Compound, Symmetry, Theory, Result
C19H10AuClF4NPS, P-1, r2SCAN+rVV10, per-atom electron population of the occupied N(2p) states 3.5; band center ε_2p − E_VBM of occupied N states -3.83 eV; per-atom electron population of the occupied H(1s) states 0.7; band center ε_1s − E_VBM of occupied H states -5.25 eV; per-atom electron population of the occupied Au(5d) states 9.6; band center ε_5d − E_VBM of occupied Au states -2.07 eV
CsKAgP (cesium potassium silver phosphide), P21/m, r2SCAN+rVV10, per-atom electron population of the occupied Cs(5p) states 5.9; band center ε_5p − E_VBM of occupied Cs states -9.60 eV; per-atom electron population of the occupied K(3p) states 6.0; band center ε_3p − E_VBM of occupied K states -14.71 eV; per-atom electron population of the occupied Ag(4d) states 9.8; band center ε_4d − E_VBM of occupied Ag states -4.09 eV
intermetallic CaMg6Al, Amm2, r2SCAN, per-atom electron population of the occupied Al(3p) states 3.5; EF-referenced center of mass of the occupied Al 3p partial DOS -2.08 eV
Y2Ag3SnS6 (yttrium silver tin sulfide), C2/m, r2SCAN, per-atom electron population of the occupied S(3p) states 4.8; EF-referenced center of mass of the occupied S 3p partial DOS -3.32 eV
TiPd3In, C2/c, r2SCAN, per-atom electron population of the occupied Ti(3d) states 2.7; EF-referenced center of mass of the occupied Ti 3d partial DOS -2.12 eV; per-atom electron population of the occupied Pd(4d) states 9.3; EF-referenced center of mass of the occupied Pd 4d partial DOS -3.33 eV; per-atom electron population of the occupied In(5s) states 1.1; EF-referenced center of mass of the occupied In 5s partial DOS -6.50 eV
Rb2BaInSb2, Pmc21, r2SCAN+rVV10, per-atom electron population of the occupied In(5p) states 2.1; per-atom electron population of the occupied Sb(5s) states 1.7; EF-referenced center of mass of the occupied Sb 5s partial DOS -8.92 eV; per-atom electron population of the occupied Sb(5p) states 4.3; EF-referenced center of mass of the occupied Sb 5p partial DOS -1.87 eV
intermetallic Sc8FeCo2, C2/m, r2SCAN, per-atom electron population of the occupied Sc(3d) states 1.9; EF-referenced center of mass of the occupied Sc 3d partial DOS -1.28 eV; per-atom electron population of the occupied Fe(3d) states 7.0; EF-referenced center of mass of the occupied Fe 3d partial DOS -1.30 eV; per-atom electron population of the occupied Co(3d) states 8.0; EF-referenced center of mass of the occupied Co 3d partial DOS -1.54 eV
orthorhombic MgSiN2, Pna21, r2SCAN, per-atom electron population of the occupied Si(3p) states 1.1; band center ε_3p − E_VBM of occupied Si states -4.38 eV; per-atom electron population of the occupied N(2p) states 4.7; band center ε_2p − E_VBM of occupied N states -2.58 eV
intermetallic TaFe5Pt6, Cmmm, r2SCAN, per-atom electron population of the occupied Ta(5d) states 3.9; EF-referenced center of mass of the occupied Ta 5d partial DOS -3.68 eV; per-atom electron population of the occupied Fe(3d) states 6.6; EF-referenced center of mass of the occupied Fe 3d partial DOS -3.22 eV; per-atom electron population of the occupied Pt(5d) states 9.0; EF-referenced center of mass of the occupied Pt 5d partial DOS -4.08 eV
C15H11F3N2O2Pd, Cc, r2SCAN+rVV10, per-atom electron population of the occupied N(2p) states 3.6; band center ε_2p − E_VBM of occupied N states -5.22 eV; per-atom electron population of the occupied H(1s) states 0.7; band center ε_1s − E_VBM of occupied H states -6.06 eV; per-atom electron population of the occupied Pd(4d) states 8.7; band center ε_4d − E_VBM of occupied Pd states -1.69 eV
zircon GdVO4, -, r2SCAN, per-atom electron population of the occupied Gd(5d) states 1.1; band center ε_5d − E_VBM of occupied Gd states -2.50 eV; per-atom electron population of the occupied Gd(4f) states 7.1; band center ε_4f − E_VBM of occupied Gd states -1.90 eV; per-atom electron population of the occupied V(3d) states 2.9; band center ε_3d − E_VBM of occupied V states -2.95 eV
Sr3ScV2O9 (strontium scandium vanadium oxide), P-3m1, r2SCAN+U, per-atom electron population of the occupied Sc(3d) states 1.3; EF-referenced center of mass of the occupied Sc 3d partial DOS -4.57 eV; per-atom electron population of the occupied V(3d) states 2.9; EF-referenced center of mass of the occupied V 3d partial DOS -4.95 eV; per-atom electron population of the occupied O(2p) states 5.0; EF-referenced center of mass of the occupied O 2p partial DOS -4.01 eV